Computed values

OSG network (SiCOH) of composition Si₃₀C₁₀O₅₅H₃₀ with a third as many CH3 groups as silicon atoms, one CO2 molecule, at one cell's bottleneck, centred 2.33 Å from the nearest atom of the undisturbed glass, closest contact O to H 2.23 Å / r2SCAN on r2SCAN+rVV10 geometries (remark: not checked against measurements; the glass is a bond-switching model) / overall permeation barrier along the optimal minimum-energy path (MEP) through the glass, referenced to the isolated gas species 0.10 eV / diffusion activation energy E_D (maximum along the most favourable pathway through the glass, measured from the most stable site) 0.24 eV
monoclinic HfO₂, Ti interstitial, in its lowest form at each charge / r²SCAN (remark: the supercell may bias an open shell's anisotropy; not checked against measurements) / minimum principal component of the elastic dipole tensor, charge state +3, Fermi level at the valence band maximum (positive for expansion) -2.0 eV / second-largest principal value of the elastic dipole tensor P_ij at q = +3 with the Fermi level at the valence band edge (positive sign for expansion) 12.8 eV / P_max(q = +3, E_F = E_VBM), largest eigenvalue of the elastic dipole tensor (positive = expansion) 25.0 eV
hydrogen-covered Si(001)-(2×1) surface, apart from the reaction site, with one germanium atom in the nearest equivalent top-layer site that has no bond to the reaction site, reaction SiHCl3(g) → SiHCl2* + Cl* (dissociative adsorption) at the two atoms of one dimer (bare Si and bare Si), 2.36 nm² cell / RPBE//r2SCAN+rVV10 (remark: not checked against measurements) / binding energy before reaction (negative if bound) 0.14 eV / product energy referenced to the separated reactants -1.51 eV
the aqueous cleavage of the In-N bond of In(OH)2(H2O)-NH2 (a cluster model of InN) by HF, 3 further explicit waters, etchant at 1 mol/L, a path on which the metal first binds the new group / ωB97M-V/SMD//B3LYP-D4 (remark: this method missed its lab check; the change with temperature is unreliable; the metal has fewer neighbors than in many solids, so may react far more easily than its film; the metal may hold too few waters; ωB97M-V's barriers on metals are below measured ones) / activation free energy at 80 °C (largest rise from the reactants or any earlier minimum) 50.3 kJ/mol / lg(k/s⁻¹) per bond from Eyring theory at 80 °C and c(etchant) = 1 mol/L 5.4